Computed values

uncovered (111) face of copper, surface Cu atom (bonded to 9 Cu, and to Br and Ge of the adsorbate; level with the adsorbate-free surface's top heavy atom; one of 2 alike) beside reacted GeBr4 (split into Br2Ge (on Cu) and 2 × Br (on Cu)), coverage 1.14 per nm²; RPBE ΔSCF on r²SCAN+rVV10 geometries (remark: its lab check passed, but had no case like this; other products may be lower); binding energy of the Cu 2p3/2 photoemission line (zero at the Fermi level, calibrated using one measured line) 932.82 eV; ΔBE(Cu 2p3/2) vs. the substrate peak 0.01 eV